Simulation summary

According to HSE06 on r2SCAN geometries, a Ga atom (bonded to 4 O at 1.79 to 1.90 Å) in a-InGaZnO4 (cooling rate 270 K/ps) (defect-free, quenched sample 8) (remark: such values missed their lab check; a learned potential made the glass; the sign means little, as η is near 1) has a ⁷¹Ga NMR quadrupolar coupling parameter C_Q of -15.3 MHz.
According to DFT (r2SCAN), a Ga atom (bonded to 4 O; 3.45 Å from the defect) at interstitial H (charge -1; as H on metal; nearest metals Ga at 1.5 Å, Ga at 2.9 Å, Ga at 2.9 Å, Ga at 3.0 Å and Ga at 3.0 Å) in amorphous-phase Ga2O3 (remark: such values missed their lab check; a learned potential made the glass; usually not the lowest form at this charge; includes a lasting rearrangement of the glass) has a ⁷¹Ga NMR quadrupolar coupling parameter C_Q of -20.5 MHz and a quadrupolar asymmetry parameter ηQ of 0.39.